DFT results

amorphous indium gallium zinc oxide with an atomic ratio of In:Ga:Zn = 4:1:1, In atom (bonded to 6 O; 2.74 Å from the defect) at an O vacancy holding two H (charge +2; as one H on metal and a hydroxyl; the missing O was bonded to 3 In and 1 Zn; nearest metals Zn at 1.9 Å, In at 2.1 Å, In at 2.2 Å, In at 2.4 Å and In at 3.6 Å) by LAK on r2SCAN geometries (remark: such values missed their lab check, which had only other elements; a learned potential made the glass) => quadrupole coupling C_Q of ¹¹⁵In 134 MHz
reaction Al(C2H5)2(EtCp)* → Al(C2H5)2* + (EtCp)* on Al/Ni-terminated NiAl(110) by harmonic transition-state theory on RPBE//rev-vdW-DF2 (remark: a bond is so stretched that an adsorbate may be little more than its pieces; only an estimate, as no saddle converged; the reactant is unbound in this method, so this means little) => log10 of the forward rate constant in s⁻¹ (200 °C) 8.0, log10 of the forward rate constant in s⁻¹ (300 °C) 8.9, log10 of the forward rate constant in s⁻¹ (400 °C) 9.5
alpha-quartz O2Si (P3221), C(O)–F(i) center, charge 0, spin 1/2, about C1 symmetry, nucleus: O with 2 Si at 1.61 to 1.62 Å, 2.79 Å from the atom with the most spin by r2SCAN on HSE06 geometries (remark: in a test radical the isotropic part was over 25% off the all-electron value) => isotropic ¹⁷O hyperfine coupling a -5.51 MHz, axial ¹⁷O hyperfine coupling b (A∥ = a + 2b) -3.43 MHz
bond scission of adsorbed C2H6 that gives C2H5* and H* on ruthenium (10-11) by RPBE//rev-vdW-DF2 (remark: the reactant is unbound in this method, so this means little) => activation barrier from the adsorbed reactant 0.72 eV
trisilylamine adsorbed on a free sheet of graphene, coverage 0.77 × 10¹⁴ cm⁻², molecular state by r2SCAN+rVV10 (remark: not checked against measurements) => adsorption energy (negative if bound) -0.50 eV
monoclinic GaInO4Zn (P2/m), N(O)–Si(Ga) center, Ga and Zn ordered in rows, charge +1, spin 1/2, on the O site with 2 Ga and 2 Zn at a mean 2.03 Å, about C1 symmetry, nucleus: Zn with 4 O at 1.94 to 1.98 Å, 2.59 Å from the atom with the most spin by DFT-HSE06 => quadrupole coupling eQVzz/h of ⁶⁷Zn -6.70 MHz, field-gradient asymmetry η 0.71, net spin on the atom (in its Voronoi cell) 0.010 electrons, net s spin on the atom (in its PAW sphere) -0.003 electrons, net p spin on the atom (in its PAW sphere) -0.003 electrons, net d spin on the atom (in its PAW sphere) 0.012 electrons
anatase TiO2 with 1 Pb for Ti and 2 F for O in 8 formula units, lowest arrangement found, stress-free, space group P-42m, the ideal anatase cell's axes a ≤ b, single domain at 0 K and fixed strain by DFT-PBEsol (remark: the same calculation in r2SCAN+rVV10 missed its lab check) => mean static permittivity 43.3, static permittivity along a 51.4, static permittivity along b 51.4, static permittivity along c 27.0
isolated neutral H–Co atom pair, lowest state identified, spin-unrestricted SCF by scalar-relativistic r2SCAN => net number of unpaired spins (1.2 Å apart) 2
process AsHBr2(g) + e⁻ → AsHBr(g) + Br⁺(g) + 2e⁻ by PBE0-D3(BJ)//ωB97X-D3(BJ) (remark: not checked against measurements) => thermochemical threshold energy at 0 K 14.37 eV
the gas-phase dissociative electron attachment e⁻ + TaOCl3 → TaCl3⁻ + O by ωB97M-V//ωB97X-D3(BJ) (remark: not checked against measurements; a ground state's spin is unsure) => thermochemical threshold energy at 0 K 6.64 eV
orthorhombic Pbca (antipolar) HfO2 doped with Sn at a 6.25% cation-site fraction and made O-deficient by uncompensated vacancies on 1.56% of O sites, σ = 0, single SQS configuration, Hf30Sn2O63 by DFT-PBEsol (remark: not checked against measurements) => shortest edge of the pseudocubic cell 4.984 Å, middle edge of the pseudocubic cell 5.060 Å, longest edge of the pseudocubic cell 5.224 Å
gas-phase dissociative ionization e⁻ + GaHMeCl → GaHMe + Cl⁺ + 2 e⁻ by CCSD(T)//ωB97X-D3(BJ) (remark: not checked against measurements) => thermochemical threshold energy at 0 K 17.56 eV
isolated slab with 5 metal-atom layers built from bulk P42/nmc ZrO2 in the (101) orientation, indexed in a 3.6 × 3.6 × 5.2 Å basis, double-sided NH3 adsorption, 1 per side per 45 Å² cell by r2SCAN+rVV10 (remark: not checked against measurements) => spacing between cation layers 1 and 2 (counted from the surface, mean of both faces) 2.936 Å, spacing between cation layers 2 and 3 (counted from the surface, mean of both faces) 2.955 Å
monoclinic (P21/c) ZrO2 with Ce on 6.25% of the cation sites, clamped to the polar phase's (111) plane at +2% biaxial strain, in its own lowest orientation, one quasi-random Zr30Ce2O64 cell by r2SCAN+rVV10 (remark: not checked against measurements) => shortest edge of the pseudocubic cell 5.004 Å, middle edge of the pseudocubic cell 5.152 Å, longest edge of the pseudocubic cell 5.363 Å
gas-phase reaction B(nPr)3 → BH(nPr)2 + propene by CCSD(T)//ωB97M-V (remark: the same calculation in ωB97M-V missed its lab check) => activation enthalpy at 298 K (one step) 120.8 kJ/mol
cubic RuSi (Pm-3m), stretched along [110], otherwise unconstrained by DFT-r2SCAN => Young's modulus (at small strain) 241 GPa
tetragonal Mg2Rh (I4/mmm), single-crystalline, (100) top surface, I ∥ [010], specularity parameter p = 0 at all surfaces by r2SCAN + a Boltzmann size-effect model (remark: not checked against measurements; its bulk resistivity comes from a calculation that missed its lab check) => thin-film resistivity at 295 K (5 nm thick) 27.7 μΩ cm, thin-film resistivity at 295 K (10 nm thick) 17.4 μΩ cm, thin-film resistivity at 295 K (20 nm thick) 12.0 μΩ cm
alpha-Al2O3 (R-3c), C on Al's site, charge 0, spin 1/2, about C3 symmetry, nucleus: C with 3 O at 1.40 Å, part of the defect and with the most spin by DD-PBE0 on HSE06 geometries => isotropic ¹³C hyperfine coupling a 557 MHz, axial ¹³C hyperfine coupling b (A∥ = a + 2b) 83.1 MHz, net spin on the atom (in its Voronoi cell) 0.724 electrons
cubic AsB (F-43m), stretched along [100], otherwise unconstrained by RPBE => true tensile stress (at 15% tensile strain) 32.1 GPa, true tensile stress (at 17.5% tensile strain) 36.1 GPa, true tensile stress (at 20% tensile strain) 39.4 GPa, true tensile stress (at 22.5% tensile strain) 42.0 GPa, true tensile stress (at 25% tensile strain) 43.8 GPa, true tensile stress (at 27.5% tensile strain) 44.9 GPa
a vacancy of Ti in amorphous TiN, mean over sites by RPBE on r2SCAN geometries (remark: not checked against measurements; a learned potential made the glass; sites were chosen for an easy hop of the host's atom) => barrier for a neighbouring Ti atom to hop in 1.15 eV
isolated neutral O–Zn atom pair, state: lowest found, energy reference: free atoms by scalar-relativistic PBE0 (remark: not checked against measurements) => interaction energy (0.9 Å apart) 50.71 eV, interaction energy (1 Å apart) 29.42 eV, interaction energy (1.1 Å apart) 16.23 eV, interaction energy (1.2 Å apart) 8.201 eV, interaction energy (1.3 Å apart) 3.472 eV, interaction energy (1.4 Å apart) 0.822 eV
otherwise adsorbate-free Ge(001)-(2×1), reaction H* + H* → H2(g) (recombinative desorption) at the two atoms of one dimer (Ge-H and Si-H), cell cross-section 2.56 nm² parallel to the surface by transition-state theory on r2SCAN+rVV10 (remark: this method missed its lab check on barriers; a higher saddle may lie on the way; other bonds change too; the surface rearranged as it relaxed) => log10 of the rate constant of crossing the barrier in s⁻¹ (300 °C) -3.5, log10 of the rate constant of crossing the barrier in s⁻¹ (400 °C) -0.9, log10 of the rate constant of crossing the barrier in s⁻¹ (500 °C) 1.0
wurtzite AlN(0001) sandwiched between short-circuited Zr(0001) electrodes, 8 cation planes thick, hcp Zr strained to fit the film, single domain, planes counted from the interface that the polarization points away from by r2SCAN+rVV10 (remark: not checked against measurements; an electrode reconstructed; an interface reacted) => density of states at the Fermi level in cation plane 7 0.0037 per eV per cation, density of states at the Fermi level in cation plane 8 0.024 per eV per cation
a-HfO2-coated a-In3GaZn2O8, O atom (bonded to 1 H at 0.96 Å, 1 Zn at 2.14 Å and 2 Hf at 2.15 to 2.76 Å; bonded to the added H; 1.0 Å into the amorphous HfO2 from the interface) at interstitial H (charge +1; 0.2 Å into the amorphous HfO2 from the interface) in a stack by PBEsol ΔSCF on HSE06 geometries (remark: atoms' shifts narrowly missed their lab check; one small model of the interface) => core-level O 1s binding-energy shift (relative to the same atom without the defect) 2.21 eV, initial-state part of the O 1s shift (relative to the same atom without the defect) 1.47 eV, final-state (screening) part of the O 1s shift (relative to the same atom without the defect) 0.74 eV
orthorhombic RuSiY (Pnma), r²SCAN geometry, b < a < c setting by DFT-HSE06 => ballistic conductance per area (across the (111) plane) 0.449 ×10¹⁵ S/m²
supported W_6 cluster on a single layer of WS2, lowest-energy 3D or upright configuration by r2SCAN+rVV10 => shortest W-W distance within the cluster 2.42 Å, shortest distance to a surface S atom 2.32 Å, net Bader charge on the cluster 1.71 e, net Hirshfeld spin moment on the cluster 1.2 μB, adhesion energy against the free cluster frozen in this shape (positive if bound) 5.90 eV
wurtzite GaN with Sb on 8.33% of the cation sites, stress-free, one quasi-random Ga44Sb4N48 cell, uniform polarization reversal through the layered hexagonal structure by DFT-PBEsol (remark: not checked against measurements) => energy of the reversed state relative to the start, with the dopants left in place 3.3 meV per formula unit, spontaneous polarization (half the charge switched along c) 130.7 μC/cm²
MoF6* + H* → MoF5* + HF* on Mo(321) (10.8 H/nm² precoverage), 1.11 nm² of surface per periodic cell by harmonic transition-state theory on r2SCAN+rVV10//rev-vdW-DF2 (remark: the same calculation in rev-vdW-DF2 missed its lab check on clean surfaces' barriers; an adsorbed state may be short-lived; a ligand has nearly left the adsorbed molecule; the barrier may be too low, as DFT didn't follow the whole path; only an estimate, as no saddle converged; may be too fast, as any rise to the separated fragments isn't counted) => log10 of the forward rate constant in s⁻¹ (200 °C, per site at unit coverages) -3.2, log10 of the forward rate constant in s⁻¹ (300 °C, per site at unit coverages) -0.1, log10 of the forward rate constant in s⁻¹ (400 °C, per site at unit coverages) 2.0
near-interface O vacancy in interface model 2 of SiO2 on Si(001), 1.4 Å into the amorphous SiO2 from interface 1, total charge 0, reaction: Si-Si + H2O → Si-OH + H-Si by HISS (remark: one path at one site in one model; not checked against measurements) => reverse barrier 2.48 eV
gas-phase dissociative ionization e⁻ + InF3(thf) → InF2(thf) + F⁺ + 2 e⁻, thf: tetrahydrofuran by B2GP-PLYP-D3(BJ)//ωB97X-D3(BJ) (remark: not checked against measurements) => thermochemical threshold energy at 0 K 22.08 eV
AlHCp adsorbed on Al-terminated θ-CuAl2(001) by rev-vdW-DF2 (remark: this method missed its lab check) => formation energy (against Al(s), CH4(g) and H2(g)) 5.10 eV
CH3NCH2 adsorbed on the (111) facet of CoSi2 with Si as the terminating layer by rev-vdW-DF2 => shortest bond from adsorbate C to surface Si 1.97 Å, shortest bond from adsorbate N to surface Si 1.85 Å, shortest bond from adsorbate N to surface Co 2.04 Å, C-H bond length within the adsorbate 1.10 Å, longest C-N bond length within the adsorbate 1.49 Å